When a Zn atom (bonded to 4 O at 1.96 to 2.06 Å) (the higher in coupling of 2 such) in amorphous In-Zn oxide (In:Zn = 1:5) (defect-free, quenched sample 4) is calculated with r²SCAN with semicore states (remark: such values missed their lab check; a learned potential made the glass), the quadrupole coupling C_Q of ⁶⁷Zn is 49.2 MHz. When thermal ALD of RhAl on Al/Rh-terminated RhAl(110) from [RhCl(CO)2]2, then Al(N(CH3)2)3, then H2 (doses: 10 Pa for 2 s then 100 Pa for 10 s then 100 Pa for 10 s, with 5 s purges) is calculated with a mean-field microkinetic model on optB88-vdW//rev-vdW-DF2 (worse than guessing on published processes) (remark: this model missed its lab check; the window may not be saturated; growth from the precursor alone may be false; the model has no sink for the precursor's carbon, so any that stays limits growth), the lowest temperature of the ALD window (scanned from 50 to 400 °C) is 125 °C. We ran B3LYP-D4/C-PCM on the aqueous-phase intermediate of Si-N bond breaking in cluster Si(NH₂)₃-NH₂ (Si3N4 model) by HF₂⁻ (1 further explicit water, etchant at 1 mol/L, associative path; at this point: adduct) and found that its Si-N distance (bond to the leaving group) is 2.002 Å, its Si-F distance (new bond) is 1.732 Å and its angle between the new bond and the bond to the leaving group is 179 degrees. When an ordered monolayer of the phosphonic acid C11H23O3P (R-PO(OH)2 → RPO3H* + ½ H2, R = undec-10-enyl) on bare (110)-oriented tantalum surface (3.72 molecules per square nanometre, with 2 in the computational cell) is calculated with rev-vdW-DF2 (remark: this kind of calculation missed its lab check; such changes were mostly too negative), the change in work function on coating is -2.12 eV.